Calculated properties

DFT-r2SCAN gives diamond (space group Fd-3m) doped with 0.781 at.% substitutional tellurium on carbon sites (1.4×10²¹ atoms/cm³) (periodic array of neutral dopants, at the undoped r2SCAN lattice, site symmetry 3m) (remark: not checked against measurements; another form is close in energy, and other methods may prefer it) a mean nearest-neighbor distance of Te of 1.915 Å, a shortest nearest-neighbor distance of Te of 1.902 Å, a longest nearest-neighbor distance of Te of 1.955 Å, a displacement of Te from the lattice site of 0.24 Å, a mean nearest-neighbor distance of the replaced atom in the undoped host of 1.541 Å and a computed change in the band gap from the dopants' lattice strain alone of -0.062 eV.